Compound	Symmetry	Theory	Formation energy per atom [eV/atom]
hexagonal NdMgGa	P-62m	r²SCAN	-0.56